DFT results

In the lab, ZnSe2O5 (Pbcn) shows a formation enthalpy of -888.3 kJ/mol (single crystal, 298.15 K, solution calorimetry).
Q: What does r2SCAN meta-GGA give for ZnSe2O5 (Pbcn)?
A: The enthalpy of formation is -1.02 eV/atom.

Task: estimate the r2SCAN+rVV10 result for orthorhombic RaS3Zr (Pnma, orthorhombic).
Answer: volume 25.5 Å3/atom

Q: What does r2SCAN, from the Fermi surface give for tetragonal Ba4Bi5Te3 (P4/mmm, tetragonal)?
A: The direction-averaged plasma frequency is 3.07 eV.

Q: What does DFT (PBEsol) give for NiRhH2 (I41/amd)?
A: The volume is 7.2 Å3/atom.

Q: What does r2SCAN meta-GGA give for Cd2SiO4 (Fddd)?
A: The mh* along the heaviest direction is 4.16 mₑ, the separation ΔE between the top valence band and the next lower band at the hole band edge is 0.12 eV, the minimum interband spacing to the next-higher band over near-edge electron states is 3.57 eV and the smallest energy separation to the next band among states near the valence band maximum is 0.00 eV.

Task: estimate the r2SCAN+rVV10 result for hexagonal Li6PdPt2 (P6/mmm, hexagonal).
Answer: volumetric mass density 7.45 g/cm3, energy relative to competing phases 2 meV atom⁻¹, E_coh 3.38 eV/atom and DOS at the Fermi level 0.22 per eV per atom

Q: What does r2SCAN+rVV10 give for beta1-AlCu3 (Fm-3m, cubic)?
A: The volume is 12.0 Å3/atom.

Q: What does an optimally tuned hybrid (PBE-based) give for monoclinic Cs3Na2O5Ta (C2/c, monoclinic)?
A: The tuned amount of Fock exchange in the short range is 25.1 % and the ⟨r²⟩ − ⟨r⟩² of the Wannier function used for tuning is 3.60 Å².